DFT results

Si substituting for Sc at the Σ11 (113)[1-10] symmetric tilt grain boundary in L12 Al3Sc, solute coverage 0.9 atoms/nm²
functional: RPBE
remark: not checked against measurements
minimum E_seg with respect to an equivalent bulk Al3Sc site (negative if bound): -1.13 eV